Relaxed structures from a DFT study of S on Pt's site at the intrinsic stacking fault on (111) in Pt (Fm-3m)

They can include metastable forms and reference structures, such as a clean host or a free molecule. Learned potentials proposed many of the starting structures, and made any amorphous part.

A guest at one site (Pt131S), relaxed in r2SCAN with the slip held:
132
Lattice="8.3613 -4.8274 0 0 9.6548 0 0 0 25.1164" pbc="T T T"
Pt 5.573 -3.216 2.24
Pt 1.394 -0.804 2.238
Pt 4.171 -0.799 2.233
Pt 6.965 -0.805 2.24
Pt 0 1.609 2.238
Pt 2.787 1.609 2.238
Pt 5.575 1.612 2.24
Pt 1.394 4.012 2.233
Pt 4.184 4.023 2.24
Pt 6.977 4.028 2.233
Pt 0.002 6.434 2.24
Pt 2.785 6.434 2.24
Pt 6.966 -4.015 4.517
Pt 5.559 -1.601 4.507
Pt 8.354 -1.611 4.517
Pt 1.394 0.805 4.517
Pt 4.183 0.812 4.517
Pt 6.968 0.805 4.517
Pt 2.795 3.217 4.517
Pt 5.589 3.227 4.507
Pt 1.394 5.615 4.507
Pt 4.181 5.632 4.517
Pt 0.005 8.04 4.517
Pt 2.782 8.04 4.517
Pt 4.182 -2.411 6.789
Pt 6.967 -2.413 6.794
Pt 0 0 6.791
Pt 2.787 0 6.791
Pt 5.573 -0.002 6.789
Pt 1.394 2.413 6.791
Pt 4.181 2.414 6.794
Pt 6.967 2.416 6.789
Pt 0.003 4.827 6.789
Pt 2.784 4.827 6.789
Pt 5.576 4.825 6.789
Pt 1.394 7.24 6.794
Pt 8.299 -3.182 9.075
Pt 4.187 -0.808 9.074
Pt 6.956 -0.791 9.061
Pt 2.849 1.645 9.075
Pt 5.592 1.613 9.061
Pt 8.355 1.592 9.061
Pt 1.394 4.03 9.074
Pt 4.193 4.037 9.061
Pt 6.961 4.019 9.074
Pt 2.793 6.419 9.061
Pt 5.556 6.44 9.061
Pt 1.394 8.778 9.075
S 1.394 0.805 10.62
Pt 2.796 -1.615 11.394
Pt 5.58 -1.613 11.369
Pt 4.19 0.8 11.394
Pt 6.968 0.805 11.363
Pt -0.001 3.229 11.394
Pt 2.788 3.229 11.394
Pt 5.568 3.215 11.369
Pt 8.352 3.212 11.394
Pt 1.394 5.639 11.369
Pt 4.181 5.632 11.363
Pt 6.958 5.627 11.394
Pt 5.572 -3.214 13.702
Pt 1.394 -0.804 13.662
Pt 4.159 -0.792 13.696
Pt 6.964 -0.805 13.702
Pt 0 1.609 13.662
Pt 2.787 1.609 13.662
Pt 5.576 1.613 13.702
Pt 1.394 3.998 13.696
Pt 4.185 4.023 13.702
Pt 6.989 4.035 13.696
Pt 0.002 6.433 13.702
Pt 2.785 6.433 13.702
Pt 6.969 -4.023 15.994
Pt 2.786 -1.608 15.994
Pt 5.572 -1.608 15.99
Pt 1.394 0.805 15.952
Pt 4.179 0.805 15.994
Pt 6.968 0.805 15.999
Pt 0 3.217 15.994
Pt 2.787 3.217 15.994
Pt 5.577 3.22 15.99
Pt 1.394 5.629 15.99
Pt 4.181 5.632 15.999
Pt 0.001 8.047 15.994
Pt 0.004 0.002 18.248
Pt 2.783 0.002 18.248
Pt 1.394 2.409 18.248
Pt 4.182 -2.413 18.261
Pt 6.968 -2.414 18.257
Pt 5.574 -0.002 18.261
Pt 4.18 2.413 18.257
Pt 6.966 2.415 18.261
Pt 0.002 4.829 18.261
Pt 2.785 4.829 18.261
Pt 5.574 4.825 18.261
Pt 1.394 7.242 18.257
Pt 5.575 -3.218 20.529
Pt 1.394 -0.803 20.525
Pt 4.18 -0.804 20.529
Pt 6.968 -0.805 20.529
Pt 0.001 1.608 20.525
Pt 2.786 1.608 20.525
Pt 5.574 1.61 20.529
Pt 1.394 4.022 20.529
Pt 4.181 4.022 20.529
Pt 6.969 4.023 20.529
Pt 0.001 6.437 20.529
Pt 2.786 6.437 20.529
Pt 6.967 -4.022 22.802
Pt 5.573 -1.608 22.806
Pt 8.36 -1.609 22.802
Pt 1.394 0.805 22.805
Pt 4.181 0.805 22.802
Pt 6.968 0.805 22.806
Pt 2.788 3.218 22.802
Pt 5.575 3.219 22.806
Pt 1.394 5.631 22.806
Pt 4.181 5.632 22.806
Pt 0 8.045 22.802
Pt 2.787 8.045 22.802
Pt 6.967 -2.413 25.08
Pt 0 0 25.075
Pt 2.787 0 25.075
Pt 5.574 0.001 25.081
Pt 8.36 -0.001 25.081
Pt 1.394 2.414 25.075
Pt 4.181 2.414 25.08
Pt 6.969 2.413 25.081
Pt 2.788 4.827 25.081
Pt 5.574 4.829 25.081
Pt 1.394 7.24 25.08
Pt 4.18 7.241 25.081

A guest at one site (Pt131S), relaxed in r2SCAN with the slip held:
132
Lattice="8.3613 -4.8274 0 0 9.6548 0 0 0 25.1164" pbc="T T T"
Pt 5.574 -3.218 2.24
Pt 8.359 -3.211 2.239
Pt 4.176 -0.81 2.239
Pt 6.955 -0.797 2.229
Pt 2.787 1.609 2.238
Pt 5.577 1.616 2.239
Pt 1.386 4.022 2.239
Pt 4.188 4.022 2.239
Pt 6.981 4.03 2.229
Pt 0 6.437 2.24
Pt 2.787 6.421 2.229
Pt 1.398 8.844 2.239
Pt 5.577 -1.608 4.517
Pt 8.359 -1.608 4.522
Pt 1.392 0.804 4.513
Pt 4.182 0.804 4.513
Pt 6.968 0.802 4.517
Pt 2.787 3.22 4.513
Pt 5.576 3.22 4.522
Pt 8.359 3.22 4.517
Pt 1.396 5.633 4.517
Pt 4.178 5.633 4.517
Pt 6.968 5.629 4.517
Pt 2.787 8.043 4.522
Pt 6.954 -2.414 6.798
Pt 2.787 -0.068 6.796
Pt 5.585 -0.006 6.804
Pt 8.355 0.012 6.798
Pt 1.335 2.447 6.796
Pt 4.239 2.447 6.796
Pt 6.982 2.413 6.798
Pt 2.787 4.84 6.804
Pt 5.581 4.84 6.798
Pt 8.351 4.821 6.804
Pt 1.386 7.229 6.798
Pt 4.188 7.229 6.798
S 2.787 1.609 8.336
Pt 5.574 -3.218 9.065
Pt 8.359 -3.228 9.092
Pt 4.19 -0.801 9.092
Pt 6.979 -0.811 9.069
Pt 5.576 1.599 9.092
Pt 1.401 4.029 9.092
Pt 4.173 4.029 9.092
Pt 6.957 4.016 9.069
Pt 0 6.437 9.065
Pt 2.787 6.449 9.069
Pt 1.384 8.853 9.092
Pt 1.398 0.807 11.348
Pt 4.176 0.807 11.348
Pt 2.787 3.213 11.348
Pt 2.787 -1.58 11.367
Pt 5.579 -1.608 11.367
Pt 6.969 0.8 11.367
Pt 0.025 3.204 11.367
Pt 5.549 3.204 11.367
Pt 8.357 3.22 11.367
Pt 1.397 5.635 11.367
Pt 4.177 5.635 11.367
Pt 6.967 5.627 11.367
Pt 5.574 -3.218 13.694
Pt 8.358 -3.21 13.699
Pt 4.175 -0.812 13.699
Pt 6.956 -0.798 13.689
Pt 2.787 1.609 13.662
Pt 5.578 1.618 13.699
Pt 1.384 4.022 13.699
Pt 4.19 4.022 13.699
Pt 6.98 4.03 13.689
Pt 0 6.437 13.694
Pt 2.787 6.422 13.689
Pt 1.399 8.843 13.699
Pt 6.972 -4.02 15.991
Pt 5.57 -1.607 15.991
Pt 8.355 -1.605 15.994
Pt 1.399 0.807 15.984
Pt 4.176 0.807 15.984
Pt 6.964 0.808 15.991
Pt 2.787 3.212 15.984
Pt 5.581 3.222 15.994
Pt 1.393 5.627 15.991
Pt 4.181 5.627 15.991
Pt 0.005 8.048 15.991
Pt 2.787 8.038 15.994
Pt 6.967 -2.412 18.256
Pt 0.001 0.001 18.256
Pt 2.787 0.001 18.253
Pt 5.573 0.001 18.256
Pt 8.36 0 18.256
Pt 1.395 2.413 18.253
Pt 4.18 2.413 18.253
Pt 6.969 2.415 18.256
Pt 2.787 4.826 18.256
Pt 5.576 4.827 18.256
Pt 1.394 7.24 18.256
Pt 4.18 7.24 18.256
Pt 5.574 -3.218 20.526
Pt 1.394 -0.805 20.526
Pt 4.181 -0.805 20.526
Pt 6.968 -0.805 20.528
Pt 0 1.609 20.526
Pt 2.787 1.609 20.527
Pt 5.574 1.609 20.526
Pt 1.393 4.023 20.526
Pt 4.181 4.023 20.526
Pt 6.968 4.023 20.528
Pt 0 6.437 20.526
Pt 2.787 6.436 20.528
Pt 6.968 -4.022 22.803
Pt 2.787 -1.61 22.803
Pt 5.574 -1.61 22.803
Pt 1.394 0.805 22.8
Pt 4.18 0.805 22.8
Pt 6.968 0.805 22.803
Pt -0.001 3.219 22.803
Pt 2.787 3.218 22.8
Pt 5.575 3.219 22.803
Pt 1.393 5.632 22.803
Pt 4.181 5.632 22.803
Pt 0.001 8.045 22.803
Pt 6.966 -2.411 25.079
Pt 0.009 0.005 25.073
Pt 2.787 -0.001 25.078
Pt 5.565 0.005 25.073
Pt 8.358 0.001 25.079
Pt 1.393 2.414 25.078
Pt 4.181 2.414 25.078
Pt 6.97 2.416 25.079
Pt 2.787 4.817 25.073
Pt 5.577 4.828 25.079
Pt 1.395 7.238 25.079
Pt 4.179 7.238 25.079

A guest at one site (Pt131S), relaxed in r2SCAN with the slip held:
132
Lattice="8.3613 -4.8274 0 0 9.6548 0 0 0 25.1164" pbc="T T T"
Pt 5.564 -3.213 2.217
Pt 1.39 -0.803 2.25
Pt 4.179 -0.804 2.228
Pt 6.968 -0.806 2.228
Pt 0 1.606 2.25
Pt 2.797 1.615 2.217
Pt 5.575 1.61 2.228
Pt 1.393 4.021 2.228
Pt 4.182 4.023 2.228
Pt 6.971 4.025 2.25
Pt 0 6.425 2.217
Pt 2.786 6.437 2.228
Pt 6.99 -4.036 4.535
Pt 2.779 -1.604 4.506
Pt 5.583 -1.617 4.499
Pt 1.371 0.792 4.535
Pt 4.169 0.801 4.499
Pt 6.97 0.816 4.499
Pt 0 3.209 4.506
Pt 2.778 3.21 4.499
Pt 5.583 3.223 4.506
Pt 1.391 5.644 4.499
Pt 4.192 5.628 4.499
Pt 0 8.072 4.535
Pt 4.178 -2.412 6.765
Pt 6.965 -2.42 6.757
Pt 2.783 0.005 6.757
Pt 5.574 0 6.762
Pt 1.396 2.407 6.757
Pt 4.183 2.415 6.765
Pt 6.974 2.415 6.757
Pt 0 4.824 6.765
Pt 2.787 4.827 6.762
Pt 5.579 4.833 6.757
Pt 1.387 7.242 6.757
S 0 0 7.573
Pt 5.568 -3.215 9.041
Pt 4.205 -0.81 9.039
Pt 6.961 -0.781 9.039
Pt 2.793 1.613 9.041
Pt 5.557 1.591 9.039
Pt 1.401 4.047 9.039
Pt 4.156 4.017 9.039
Pt 0 6.429 9.041
Pt 2.804 6.419 9.039
Pt 1.468 -0.848 9.071
Pt 0 1.695 9.071
Pt 6.893 3.98 9.071
Pt 6.971 -4.025 11.366
Pt 2.81 -1.623 11.352
Pt 5.588 -1.613 11.351
Pt 1.391 0.803 11.366
Pt 4.171 0.795 11.351
Pt 6.964 0.818 11.351
Pt 0 3.245 11.352
Pt 2.774 3.215 11.351
Pt 5.551 3.205 11.352
Pt 1.397 5.645 11.351
Pt 4.191 5.622 11.351
Pt 0 8.049 11.366
Pt 5.568 -3.215 13.685
Pt 1.395 -0.805 13.686
Pt 4.181 -0.799 13.688
Pt 6.963 -0.807 13.688
Pt 0 1.61 13.686
Pt 2.793 1.613 13.685
Pt 5.579 1.606 13.688
Pt 1.398 4.021 13.688
Pt 4.18 4.028 13.688
Pt 6.967 4.022 13.686
Pt 0 6.429 13.685
Pt 2.783 6.433 13.688
Pt 6.966 -4.022 15.981
Pt 2.785 -1.608 15.984
Pt 5.572 -1.61 15.986
Pt 1.395 0.805 15.981
Pt 4.182 0.807 15.986
Pt 6.969 0.803 15.986
Pt 0 3.216 15.984
Pt 2.79 3.218 15.986
Pt 5.576 3.219 15.984
Pt 1.392 5.63 15.986
Pt 4.18 5.634 15.986
Pt 0 8.044 15.981
Pt 4.18 -2.413 18.25
Pt 6.968 -2.415 18.25
Pt 2.785 0 18.25
Pt 5.574 0 18.248
Pt 1.393 2.412 18.25
Pt 4.182 2.414 18.25
Pt 6.969 2.415 18.25
Pt 0 4.826 18.25
Pt 2.787 4.827 18.248
Pt 5.576 4.828 18.25
Pt 1.392 7.243 18.25
Pt 0 0 18.251
Pt 5.574 -3.218 20.52
Pt 1.394 -0.805 20.525
Pt 4.181 -0.805 20.518
Pt 6.968 -0.805 20.518
Pt 0 1.609 20.525
Pt 2.787 1.609 20.52
Pt 5.574 1.609 20.518
Pt 1.393 4.023 20.518
Pt 4.181 4.023 20.518
Pt 6.967 4.023 20.525
Pt 0 6.436 20.52
Pt 2.787 6.437 20.518
Pt 6.969 -4.024 22.8
Pt 2.789 -1.61 22.799
Pt 5.577 -1.61 22.792
Pt 1.392 0.804 22.8
Pt 4.179 0.802 22.792
Pt 6.967 0.808 22.792
Pt 0 3.221 22.799
Pt 2.784 3.218 22.792
Pt 5.572 3.217 22.799
Pt 1.395 5.635 22.792
Pt 4.183 5.629 22.792
Pt 0 8.047 22.8
Pt 4.177 -2.412 25.062
Pt 6.969 -2.416 25.074
Pt 0 0 25.087
Pt 2.784 0 25.074
Pt 5.574 0 25.066
Pt 1.392 2.411 25.074
Pt 4.184 2.416 25.062
Pt 6.969 2.416 25.074
Pt 0 4.823 25.062
Pt 2.787 4.827 25.066
Pt 5.577 4.828 25.074
Pt 1.392 7.243 25.074

A guest at one site (Pt131S), relaxed in r2SCAN with the slip held:
132
Lattice="8.3613 -4.8274 0 0 9.6548 0 0 0 25.1164" pbc="T T T"
Pt 5.574 -3.218 2.239
Pt 1.396 -0.799 2.238
Pt 4.178 -0.799 2.238
Pt 6.968 -0.805 2.239
Pt 0.006 1.609 2.238
S 2.787 1.609 2.239
Pt 5.568 1.609 2.238
Pt 1.397 4.018 2.238
Pt 4.178 4.018 2.238
Pt 6.968 4.023 2.239
Pt 0 6.437 2.239
Pt 2.787 6.437 2.239
Pt 6.97 -4.021 4.515
Pt 2.787 -1.605 4.511
Pt 5.572 -1.608 4.515
Pt 1.396 0.806 4.509
Pt 4.178 0.806 4.509
Pt 6.966 0.806 4.515
Pt 0.004 3.216 4.511
Pt 2.787 3.215 4.509
Pt 5.57 3.216 4.511
Pt 1.393 5.629 4.515
Pt 4.181 5.629 4.515
Pt 0.002 8.047 4.515
Pt 4.18 -2.414 6.789
Pt 6.968 -2.413 6.789
Pt 2.787 0 6.785
Pt 5.578 -0.002 6.79
Pt 1.394 2.414 6.785
Pt 4.18 2.414 6.785
Pt 6.968 2.415 6.789
Pt -0.001 4.827 6.789
Pt 2.787 4.831 6.79
Pt 5.575 4.827 6.789
Pt 8.358 4.825 6.79
Pt 1.394 7.241 6.789
Pt 5.574 -3.218 9.056
Pt 1.392 -0.803 9.054
Pt 4.182 -0.803 9.054
Pt 6.972 -0.807 9.059
Pt 0 1.608 9.054
Pt 2.787 1.609 9.054
Pt 5.574 1.608 9.054
Pt 1.395 4.023 9.054
Pt 4.179 4.023 9.054
Pt 6.964 4.02 9.059
Pt 0 6.437 9.056
Pt 2.787 6.441 9.059
Pt 6.968 -4.023 11.355
Pt 2.787 -1.608 11.355
Pt 5.575 -1.609 11.355
Pt 1.393 0.804 11.356
Pt 4.181 0.804 11.356
Pt 6.968 0.804 11.355
Pt 0.001 3.218 11.355
Pt 2.787 3.219 11.356
Pt 5.574 3.218 11.355
Pt 1.394 5.632 11.355
Pt 4.18 5.632 11.355
Pt 0 8.046 11.355
Pt 5.574 -3.218 13.685
Pt 1.394 -0.805 13.685
Pt 4.18 -0.805 13.685
Pt 6.967 -0.804 13.685
Pt 0 1.61 13.685
Pt 2.787 1.609 13.687
Pt 5.574 1.61 13.685
Pt 1.393 4.022 13.685
Pt 4.181 4.022 13.685
Pt 6.969 4.024 13.685
Pt 0 6.437 13.685
Pt 2.787 6.435 13.685
Pt 6.968 -4.022 15.984
Pt 2.787 -1.609 15.984
Pt 5.574 -1.609 15.984
Pt 1.393 0.805 15.986
Pt 4.181 0.805 15.986
Pt 6.967 0.805 15.984
Pt 0 3.218 15.984
Pt 2.787 3.218 15.986
Pt 5.574 3.218 15.984
Pt 1.393 5.631 15.984
Pt 4.181 5.631 15.984
Pt 0.001 8.046 15.984
Pt 4.181 -2.413 18.251
Pt 6.968 -2.414 18.251
Pt 0 0 18.251
Pt 2.787 0 18.252
Pt 5.574 0 18.251
Pt 1.394 2.413 18.252
Pt 4.18 2.413 18.252
Pt 6.967 2.413 18.251
Pt 0.001 4.827 18.251
Pt 2.787 4.828 18.251
Pt 5.574 4.827 18.251
Pt 1.393 7.242 18.251
Pt 5.574 -3.218 20.523
Pt 1.395 -0.805 20.525
Pt 4.18 -0.805 20.525
Pt 6.964 -0.802 20.52
Pt 0 1.61 20.525
Pt 2.787 1.609 20.526
Pt 5.574 1.61 20.525
Pt 1.393 4.022 20.525
Pt 4.181 4.022 20.525
Pt 6.972 4.025 20.52
Pt 0 6.437 20.523
Pt 2.787 6.432 20.52
Pt 6.968 -4.023 22.802
Pt 5.574 -1.609 22.802
Pt 8.357 -1.607 22.799
Pt 1.394 0.805 22.805
Pt 4.18 0.805 22.805
Pt 6.967 0.804 22.802
Pt 2.787 3.218 22.805
Pt 5.578 3.221 22.799
Pt 1.394 5.632 22.802
Pt 4.18 5.632 22.802
Pt 0 8.046 22.802
Pt 2.787 8.041 22.799
Pt 4.181 -2.412 25.079
Pt 6.969 -2.415 25.079
Pt 0.004 0.002 25.083
Pt 2.787 0.002 25.084
Pt 5.57 0.002 25.083
Pt 1.395 2.413 25.084
Pt 4.179 2.413 25.084
Pt 6.966 2.412 25.079
Pt 0.002 4.827 25.079
Pt 2.787 4.822 25.083
Pt 5.572 4.827 25.079
Pt 1.393 7.243 25.079

A guest at one site (Pt131S), relaxed in r2SCAN with the slip held:
132
Lattice="8.3613 -4.8274 0 0 9.6548 0 0 0 25.1164" pbc="T T T"
Pt 5.579 -3.221 2.233
Pt 1.391 -0.803 2.233
Pt 4.179 -0.804 2.238
Pt 6.968 -0.807 2.238
Pt 0 1.606 2.233
Pt 2.783 1.607 2.233
Pt 5.576 1.61 2.238
Pt 1.394 4.021 2.238
Pt 4.182 4.024 2.238
Pt 6.97 4.024 2.233
Pt 0 6.442 2.233
Pt 2.785 6.438 2.238
Pt 6.968 -4.023 4.512
Pt 2.791 -1.612 4.518
Pt 5.574 -1.61 4.516
Pt 1.393 0.804 4.512
Pt 4.18 0.805 4.516
Pt 6.968 0.804 4.516
Pt 0 3.223 4.518
Pt 2.788 3.218 4.516
Pt 5.57 3.216 4.518
Pt 1.393 5.632 4.516
Pt 4.181 5.633 4.516
Pt 0 8.046 4.512
Pt 4.184 -2.416 6.793
Pt 6.969 -2.414 6.787
Pt 0 0 6.785
Pt 2.787 -0.001 6.787
Pt 5.574 0 6.79
Pt 1.393 2.414 6.787
Pt 4.177 2.412 6.793
Pt 6.967 2.414 6.787
Pt 0 4.831 6.793
Pt 2.787 4.827 6.79
Pt 5.575 4.827 6.787
Pt 1.394 7.242 6.787
Pt 5.576 -3.219 9.056
Pt 1.393 -0.804 9.055
Pt 4.18 -0.805 9.056
Pt 6.968 -0.805 9.056
Pt 0 1.609 9.055
Pt 2.786 1.608 9.056
Pt 5.574 1.61 9.056
Pt 1.393 4.022 9.056
Pt 4.181 4.023 9.056
Pt 6.968 4.023 9.055
Pt 0 6.438 9.056
Pt 2.787 6.437 9.056
Pt 6.968 -4.023 11.355
Pt 2.788 -1.61 11.355
Pt 5.575 -1.609 11.355
Pt 1.394 0.805 11.355
Pt 4.18 0.804 11.355
Pt 6.967 0.805 11.355
Pt 0 3.22 11.355
Pt 2.786 3.218 11.355
Pt 5.573 3.218 11.355
Pt 1.394 5.633 11.355
Pt 4.181 5.631 11.355
Pt 0 8.046 11.355
Pt 5.573 -3.218 13.685
Pt 1.394 -0.805 13.685
Pt 4.18 -0.804 13.685
Pt 6.967 -0.805 13.685
Pt 0 1.609 13.685
Pt 2.788 1.61 13.685
Pt 5.575 1.609 13.685
Pt 1.394 4.022 13.685
Pt 4.181 4.024 13.685
Pt 6.968 4.023 13.685
Pt 0 6.435 13.685
Pt 2.786 6.436 13.685
Pt 6.968 -4.023 15.985
Pt 2.786 -1.608 15.984
Pt 5.574 -1.61 15.984
Pt 1.393 0.804 15.985
Pt 4.18 0.805 15.984
Pt 6.968 0.805 15.984
Pt 0 3.217 15.984
Pt 2.787 3.218 15.984
Pt 5.576 3.219 15.984
Pt 1.393 5.632 15.984
Pt 4.181 5.632 15.984
Pt 0 8.046 15.985
Pt 4.177 -2.412 18.247
Pt 4.184 2.416 18.247
Pt 0 4.823 18.247
Pt 6.967 -2.414 18.252
Pt 0 0 18.255
Pt 2.787 0.001 18.252
Pt 5.574 0 18.25
Pt 1.394 2.413 18.252
Pt 6.969 2.414 18.252
Pt 2.787 4.827 18.25
Pt 5.575 4.828 18.252
Pt 1.393 7.241 18.252
Pt 5.57 -3.216 20.522
Pt 1.393 -0.804 20.528
Pt 4.18 -0.805 20.524
Pt 6.968 -0.804 20.524
Pt 0 1.609 20.528
Pt 2.791 1.612 20.522
Pt 5.574 1.61 20.524
Pt 1.393 4.023 20.524
Pt 4.181 4.022 20.524
Pt 6.968 4.023 20.528
Pt 0 6.431 20.522
Pt 2.788 6.437 20.524
Pt 6.97 -4.024 22.807
Pt 2.783 -1.607 22.806
Pt 5.576 -1.61 22.802
Pt 1.391 0.803 22.807
Pt 4.179 0.804 22.802
Pt 6.968 0.807 22.802
Pt 0 3.213 22.806
Pt 2.785 3.217 22.802
Pt 5.579 3.221 22.806
Pt 1.394 5.634 22.802
Pt 4.182 5.631 22.802
Pt 0 8.049 22.807
Pt 4.181 -2.414 25.078
Pt 6.971 -2.419 25.078
S 0 0 25.078
Pt 2.781 0 25.078
Pt 5.574 0 25.078
Pt 1.391 2.408 25.078
Pt 4.181 2.414 25.078
Pt 6.971 2.419 25.078
Pt 0 4.827 25.078
Pt 2.787 4.827 25.078
Pt 5.58 4.827 25.078
Pt 1.391 7.246 25.078

A guest at one site (Pt131S), relaxed in r2SCAN with the slip held:
132
Lattice="8.3613 -4.8274 0 0 9.6548 0 0 0 25.1164" pbc="T T T"
Pt 5.576 -3.219 2.237
Pt 1.394 -0.802 2.248
Pt 4.18 -0.806 2.243
Pt 6.97 -0.804 2.237
Pt 0.002 1.609 2.245
Pt 2.785 1.609 2.245
Pt 5.572 1.608 2.237
Pt 1.394 4.022 2.237
Pt 4.179 4.023 2.237
Pt 6.968 4.022 2.243
Pt 0.001 6.439 2.238
Pt 2.786 6.439 2.238
Pt 6.969 -4.022 4.515
Pt 5.567 -1.607 4.505
Pt 1.394 0.807 4.532
Pt 4.18 0.805 4.515
Pt 6.97 0.805 4.51
Pt 0.001 3.217 4.519
Pt 2.786 3.217 4.519
Pt 5.582 3.22 4.505
Pt 1.394 5.627 4.51
Pt 4.178 5.632 4.51
Pt 0.006 8.047 4.524
Pt 2.781 8.047 4.524
Pt 8.36 -4.819 6.806
Pt 6.956 -2.415 6.771
Pt 2.788 0.008 6.806
Pt 5.58 -0.002 6.779
Pt 1.394 2.407 6.814
Pt 4.193 2.412 6.771
Pt 6.974 2.414 6.783
Pt 0.006 4.822 6.783
Pt 2.781 4.822 6.783
Pt 5.568 4.825 6.779
Pt 1.394 7.25 6.801
Pt 4.175 7.241 6.783
Pt 4.204 -0.796 9.045
Pt 6.987 -0.819 9.047
Pt 5.572 1.602 9.047
Pt 4.161 4.009 9.047
Pt 6.945 4.031 9.045
Pt 0.002 6.432 9.044
Pt 2.785 6.432 9.044
Pt 5.576 6.429 9.047
Pt 1.394 -0.767 9.095
Pt 0.005 1.613 9.093
Pt 2.782 1.613 9.093
Pt 1.394 4.012 9.066
Pt 6.963 0.88 11.342
Pt 4.186 5.707 11.342
Pt 6.971 -3.912 11.361
Pt 2.937 -1.589 11.35
Pt 5.655 -1.532 11.351
Pt 4.178 0.915 11.361
Pt 8.211 3.238 11.35
Pt 0.045 3.271 11.36
Pt 2.743 3.271 11.36
Pt 5.494 3.295 11.351
Pt 1.394 5.708 11.352
S 1.394 0.055 11.479
Pt 8.312 -3.185 13.687
Pt 4.178 -0.799 13.698
Pt 6.957 -0.822 13.691
Pt 1.394 -0.729 13.703
Pt 2.836 1.642 13.687
Pt 5.615 1.592 13.689
Pt 1.394 3.984 13.683
Pt 4.191 4.005 13.691
Pt 6.97 4.029 13.698
Pt 0.02 6.414 13.689
Pt 2.767 6.414 13.689
Pt 5.534 6.42 13.689
Pt 5.57 -1.616 15.993
Pt 1.394 0.823 15.996
Pt 4.183 0.801 15.997
Pt 6.971 0.801 15.994
Pt 0.002 3.223 15.999
Pt 2.786 3.223 15.999
Pt 5.578 3.211 15.993
Pt 1.394 5.631 15.989
Pt 4.177 5.629 15.994
Pt 6.966 5.628 15.997
Pt 0.006 8.046 15.984
Pt 2.781 8.046 15.984
Pt 4.186 -2.416 18.263
Pt 6.97 -2.415 18.262
Pt 2.787 -0.003 18.26
Pt 5.574 -0.002 18.261
Pt 1.394 2.415 18.266
Pt 4.178 2.412 18.262
Pt 6.962 2.412 18.263
Pt 0.001 4.832 18.26
Pt 2.787 4.832 18.26
Pt 5.574 4.825 18.261
Pt 1.394 7.246 18.254
Pt 0.001 9.652 18.26
Pt 5.58 -3.219 20.535
Pt 1.394 -0.804 20.533
Pt 4.182 -0.806 20.533
Pt 6.968 -0.804 20.53
Pt 0.001 1.608 20.535
Pt 2.786 1.608 20.535
Pt 5.569 1.608 20.535
Pt 1.394 4.024 20.53
Pt 4.18 4.023 20.53
Pt 6.967 4.022 20.533
Pt -0.001 6.439 20.527
Pt 2.788 6.439 20.527
Pt 6.969 -4.024 22.81
Pt 2.788 -1.609 22.808
Pt 5.577 -1.609 22.807
Pt 1.394 0.803 22.814
Pt 4.18 0.804 22.81
Pt 6.968 0.806 22.804
Pt 0.001 3.218 22.807
Pt 2.786 3.218 22.807
Pt 5.572 3.219 22.807
Pt 1.394 5.633 22.802
Pt 4.18 5.633 22.804
Pt 0 8.046 22.808
Pt 4.182 -2.414 25.081
Pt 6.97 -2.414 25.082
Pt 2.788 -0.002 25.088
Pt 5.575 0 25.08
Pt 1.394 2.413 25.085
Pt 4.179 2.414 25.082
Pt 6.966 2.414 25.081
Pt 0 4.829 25.078
Pt 2.787 4.829 25.078
Pt 5.574 4.827 25.08
Pt 1.394 7.242 25.082
Pt -0.001 9.653 25.088
